First-principles data

bare MgO(100), reaction AlMe3 → AlMe2* + Me* (dissociative adsorption), 1.41 nm² cell | r²SCAN+rVV10 | d(Al–O) at the TS (bond formed) 1.84 Å | d(C–Mg) at the TS (bond formed) 2.19 Å | transition-state interatomic distance of the Al–C bond broken in the reaction 3.10 Å | lower bound on the TS imaginary frequency 145 cm^-1